At the DFT-r2SCAN level, Ag3Al2GaO6 (C2/m) shows a mean electronic relative permittivity of 5.391 and a long-wavelength refractive index (mean over directions) of 2.322.
According to DFT-PBEsol, Hg3Zn2Te5 (R3m, rhombohedral) has a shear modulus (Hill average) of 16.59 GPa, a Young's modulus (Hill average) of 44.24 GPa, an elastic constant C11 of 68.74 GPa, an elastic constant C12 of 32.27 GPa, an elastic constant C13 of 29.59 GPa and an elastic constant C33 of 79.35 GPa.
At the DFT-HSE06 level, isoferroplatinum (FePt3) (+3% [110] uniaxial strain, lateral dimensions fixed) (remark: not the ground state) shows a calculated band gap of 0.00 eV.
According to DFT-r2SCAN, TaMoCN (P-3m1, trigonal) has a resistivity at 300 K of 35.9 μΩ cm.
According to DFT-HSE06, tetragonal SrHfO3 (-0.75% (110) biaxial strain) has a calculated band gap of 5.67 eV. In the lab, unstrained SrHfO3 (cubic perovskite, Pm-3m) shows a band gap of 6.1 eV.
At the PBEsol+DMFT level, Co2AlSi2 (P-3m1) shows a largest lasting moment of a d shell in the paramagnet of 0.050 μB, a largest instantaneous moment of a d shell of 1.284 μB and a mass enhancement of the quasiparticles of 1.184.
At the PET-OMAD-S (machine-learned potential) level, YSc2Rh3 (P4/mmm, tetragonal) shows a bulk modulus of 129 GPa.
At the vdW-DF-cx level, MgZn3Se2Te2 (P3m1, trigonal) (-3.6% (0001) biaxial strain) shows a lowest optical phonon at the zone centre (negative if imaginary) of 32.08 cm⁻¹.
According to DFT-r2SCAN, Ga4Al2N4SbP (Cm, monoclinic) (-1.5% (100) biaxial strain) has a volume of 14.3 Å³ per atom.
At the DFT-r2SCAN level, CsBaHgSb (F-43m) shows a hole mass (harmonic mean over directions) of 0.323 m_e.
According to PBEsol on HSE06 bands + SOC, ScGaAlN3 (I4mm, tetragonal) (under 4 GPa pressure) has an electron mobility at 300 K (mean over directions) of 254.5 cm²/(V s), an electron mobility at 300 K (in the basal plane) of 380.8 cm²/(V s), an electron mobility at 300 K (along c) of 1.743 cm²/(V s), a hole mobility at 300 K (mean over directions) of 186.6 cm²/(V s), a hole mobility at 300 K (in the basal plane) of 233.7 cm²/(V s) and a hole mobility at 300 K (along c) of 92.22 cm²/(V s).
At the DFT-PBEsol level, Sc4S4TeSe (C2/m, monoclinic) shows a calculated smallest direct gap of 1.106 eV.
At the HSEsol+SOC level, TaRu5 (P4/mmm, tetragonal) shows a volume of 13.8 Å³ per atom.
At the SCAN+rVV10 level, Pb3SiO8 (Immm) (remark: doubtful: it includes the strain energy of another functional's geometry) shows a formation energy of -1.35 eV per atom.
According to DFT-PBEsol, OsIn3 (P42/mnm) (remark: without LO-TO splitting) has a highest zone-center phonon frequency of 234 cm⁻¹.
According to DFT-PBEsol, CdNbNi2 (P4/mmm, tetragonal) has a density of states within about 0.2 eV of the Fermi level of 0.696 states/eV per atom, a shear modulus (Hill average) of 56.21 GPa, a Young's modulus (Hill average) of 151.2 GPa, an elastic constant C11 of 217.7 GPa, an elastic constant C12 of 121.9 GPa and an elastic constant C13 of 145.0 GPa.